Calculated properties

1. GaSbO4 (space group F-43m): hybrid DFT (HSE06) computed smallest direct gap 3.949 eV
2. zinc metagermanate (space group No. 38), +1.6% [010] uniaxial strain: hybrid DFT (HSE06) computed smallest direct gap 3.359 eV
3. Al2TeS (space group C2/m): DFT (LDA) volume 25.5 Å³/atom
4. tungsten dioxide (space group No. 225), +0.5% (001) biaxial strain: DFT-PBEsol (remark: without LO-TO splitting) highest zone-center phonon 566 cm-1
5. TlMgYCl6 (space group No. 149): DFT (r2SCAN) (remark: doubtful) electron effective mass 2.93 m_e
6. LiScPtSn (space group No. 216): AM05 formation energy -0.95 eV/atom
7. CdHgZn4S2Te4 (space group C222): DFT (r2SCAN) hole mass (harmonic mean over directions) 0.212 m_e, highest zone-centre vibration of the computed cell 254.3 cm⁻¹, energy of mixing from CdZn2STe2 and HgZn2STe2 in the I-4m2 structure -0.005 meV/atom
8. SrCaCdTeO6 (space group Cm), on the lattice of SrCaMgTeO6: DFT (r2SCAN) mean distance to the nearest neighbour 1.996 Å, mean distance from the Cd site to its 6 nearest neighbours 2.169 Å
9. HfNi3 (space group No. 221), keeping the HfIr3 lattice: DFT-PBEsol lowest optical phonon at the zone centre (negative if imaginary) 100.3 cm⁻¹
10. WSnS2Se2 (space group No. 160): rev-vdW-DF2 (remark: doubtful: it includes the strain energy of another functional's geometry) formation energy -0.33 eV/atom
11. Ca2Cu3 (space group Immm): PET-OMat-S (machine-learned potential) (remark: without LO-TO splitting) highest zone-center phonon 236 cm-1
12. LaRh2Si2N (space group No. 139), +1.5% (100) biaxial strain: HISS volume 15.7 Å³/atom
13. TiNi2Al9 (space group No. 2): PET-OMat-S (machine-learned potential) (remark: doubtful: the cell and its end members may not have kept one structure) energy of mixing from NiAl3 and TiAl3 in the C2/m structure 43.86 meV/atom
14. TaW2Mo (space group No. 71), at a pressure of 16 GPa: HISS (remark: without LO-TO splitting) highest zone-center phonon 292 cm-1
15. ScRhPtAu (space group No. 47): SCAN (remark: doubtful: it includes the strain energy of another functional's geometry) formation energy -0.92 eV/atom
16. ScY2AlN4 (space group No. 82): DFT (r2SCAN) volume 15.0 Å³/atom